Cs1 Se2 Ti1 in C2/c by DFT-HSE06 => average distance from Se to its 2 nearest neighbors 2.455 Å